First-principles data

[HSE06 on r2SCAN geometries] am-InGaZnO4, O atom (bonded to 2 In and 2 Zn; 3.42 Å from the defect) at interstitial H (charge -1; as H on metal; nearest metals Ga at 1.6 Å, Ga at 2.1 Å, Zn at 3.3 Å, In at 3.3 Å and Ga at 3.3 Å) (remark: such values missed their lab check; a learned potential made the glass; usually not the lowest form at this charge): ¹⁷O quadrupolar coupling constant C_Q = -3.65 MHz